Simulation summary

rev-vdW-DF2 predicts that a single Rh-for-Co substitution 3.8 Å under the terminating Si plane of CoSi2(111) has a height of Rh above the clean surface's top atoms of -3.75 Å, a displacement of Rh from the lattice site of 0.03 Å, a distance from Rh to the nearest Si of 2.42 Å, a Bader charge of Rh of -1.59 e and a largest displacement of a host atom of 0.18 Å. LAK on r2SCAN geometries predicts that a Zn atom (with a share of the trapped electrons; neighbours O at 2.01, 2.18 and 2.45 Å; nearest metal Ga at 2.50 Å; 1.44 Å from the defect) at an O vacancy (charge 0; the missing O was bonded to 2 Ga and 1 Zn; nearest metals Zn at 1.4 Å, Ga at 1.7 Å, Ga at 2.8 Å, Ga at 3.6 Å and In at 3.7 Å) in amorphous InGaZnO4 of low density (5.24 g/cm³) (remark: such values missed their lab check; a learned potential made the glass) has a quadrupole coupling C_Q of ⁶⁷Zn of -30.6 MHz and a field-gradient asymmetry η of 0.81.